Simulation summary

r2SCAN0 run on NaCaNdF6 (space group P3) (remark: 4f levels left out) finished: calculated least direct gap = 11.14 eV